First-principles data

compound  system  theory  remark  conductivity effective mass along c (pristine host, rigid-band model, same electron density) [mₑ]  optical effective mass perpendicular to the c axis (undoped host, rigid bands, same electron concentration) [mₑ]
R3m-structured InGaZnO4 with 7.7×10²⁰ W atoms per cubic centimeter in place of 6.25% of its In atoms  crystal with Ga and Zn in separate layers, periodic array of neutral dopants, at the undoped r2SCAN lattice, site symmetry 3m, no spin-orbit coupling  TASK on r2SCAN geometries  the same calculation in HSE06 missed its lab check; dopant states pin the Fermi level, so the carrier count is an estimate  0.326  0.325